First-principles data

formula	space group	method	calculated Eg^dir [eV]
In3Ga5TeSe7	Cm	PBE+D4	0.461